CaVF4 (I41md)
functional: r²SCAN+U
V 3d orbital occupancy per atom: 3.4
DOS-weighted average of E − E_VBM over occupied V 3d states: -0.87 eV
F 2p orbital occupancy per atom: 5.7
DOS-weighted average of E − E_VBM over occupied F 2p states: -6.25 eV

Na2LiVO4 (Pmn21)
functional: r²SCAN
V 3d orbital occupancy per atom: 3.0
DOS-weighted average of E − E_VBM over occupied V 3d states: -2.60 eV
O 2p orbital occupancy per atom: 5.0
DOS-weighted average of E − E_VBM over occupied O 2p states: -1.48 eV

LaPt2Al3 (P6/mmm)
functional: r²SCAN
Al 3p orbital occupancy per atom: 2.2
normalized first moment of the occupied Al 3p projected density of states about E_F: -3.61 eV

Rb2KNaPb4 (Cmcm)
functional: r²SCAN
Pb 6p orbital occupancy per atom: 2.9
DOS-weighted average of E − E_VBM over occupied Pb 6p states: -1.52 eV

Ba3Ir (P63/mcm)
functional: r²SCAN+rVV10
Ba 5p orbital occupancy per atom: 6.0
normalized first moment of the occupied Ba 5p projected density of states about E_F: -13.97 eV
Ir 5d orbital occupancy per atom: 8.8
normalized first moment of the occupied Ir 5d projected density of states about E_F: -1.82 eV

CaLaNi2Al4 (Amm2)
functional: r²SCAN
Al 3p orbital occupancy per atom: 2.4
normalized first moment of the occupied Al 3p projected density of states about E_F: -2.72 eV

Cs2CaInSb2 (Ibam)
functional: r²SCAN+rVV10
Cs 5p orbital occupancy per atom: 6.0
normalized first moment of the occupied Cs 5p projected density of states about E_F: -10.55 eV
In 5s orbital occupancy per atom: 1.5
normalized first moment of the occupied In 5s projected density of states about E_F: -4.99 eV
In 5p orbital occupancy per atom: 1.8
Sb 5s orbital occupancy per atom: 1.7

TlCu2S2 (I4/mmm)
functional: r²SCAN
Tl 6s orbital occupancy per atom: 1.9
normalized first moment of the occupied Tl 6s projected density of states about E_F: -4.90 eV
Tl 6p orbital occupancy per atom: 0.9
Cu 3d orbital occupancy per atom: 9.6
normalized first moment of the occupied Cu 3d projected density of states about E_F: -2.50 eV
S 3p orbital occupancy per atom: 4.8